Calculated properties

According to hybrid DFT (HSE06), the H<sub>i</sub>–Mg<sub>B</sub> center in hexagonal BN (at the measured lattice, charge -1, spin 1/2, about Cs symmetry, nucleus: B with 3 N at 1.48 to 1.51 Å, with the most spin) (remark: this charge is never the stable one) has a nuclear quadrupole coupling constant of ¹¹B of 0.97 MHz, an asymmetry of the EFG tensor of 0.69, a spin density integrated over the atom's Voronoi cell of 0.405 electrons, a PAW-sphere s spin population of the atom of 0.023 electrons and a spin-up minus spin-down p occupation in the atom's PAW sphere of 0.184 electrons.